{"formula": "Im-3m Na(100) on P63mc BeO(10-10)", "xc": "r2SCAN+rVV10", "remark": "this method failed a lab check: work of separation", "work of separation [J/m²]": 0.522}
{"formula": "MnPt(101) [P4/mmm] grown on MoO2(100) [P42/mnm]", "xc": "r2SCAN+rVV10", "work of separation [J/m²]": 1.39, "shortest distance across [Å]": 1.96, "contact potential [eV]": -1.29}
{"formula": "La2O2S(01-11) [P-3m1] grown on CuGaS2(101) [I-42d]", "xc": "r2SCAN+rVV10", "work of separation [J/m²]": 0.585, "shortest distance across [Å]": 1.94, "interface dipole [eV]": -1.17}
{"formula": "LaZn5(0001) [P6/mmm] grown on KAs(001) [P212121]", "xc": "r2SCAN+rVV10", "remark": "this method failed a lab check: work of separation", "work of separation [J/m²]": 0.718}
{"formula": "Fd-3m MgIn2S4(100) on Fd-3m Si(100)", "xc": "r2SCAN+rVV10", "work of separation [J/m²]": 1.55, "shortest distance across [Å]": 2.13, "interface dipole [eV]": 0.750}
{"formula": "Ir2P(111) [Fm-3m] grown on LaTe(100) [Fm-3m]", "xc": "r2SCAN+rVV10", "work of separation [J/m²]": 2.31, "shortest distance across [Å]": 2.59, "contact potential [eV]": 2.16}
{"formula": "LaH2(110) [Fm-3m] grown on ZrRh3(110) [Pm-3m]", "xc": "r2SCAN+rVV10", "work of separation [J/m²]": 3.63, "shortest distance across [Å]": 1.71, "contact potential [eV]": -2.79}
{"formula": "RuSb2(110) [Pnnm] grown on InGaP2(112) [P-4m2] [zincblende (110)]", "xc": "r2SCAN+rVV10", "work of separation [J/m²]": 0.915, "shortest distance across [Å]": 2.49, "interface dipole [eV]": -0.430}